cesium molybdenum fluoride Cs$_2$MoF$_5$ [P4/mmm, tetragonal]
functional: r2SCAN+SOC
remark: not the ground state
largest single-site spin moment (m$_{max}$): 2.552 Bohr magnetons
maximum absolute site-resolved orbital moment m$_{orb}$: 0.058 Bohr magnetons

HgZn$_3$S$_2$Se$_2$ [Pm, monoclinic], [100] axis strained uniaxially by +3%
functional: HSE06
calculated lowest direct band-gap energy E$_{dir}$: 1.679 eV
ΔE vs. the undeformed cell: 6.342 meV per atom
uniaxial normal stress (compression negative): 2.961 GPa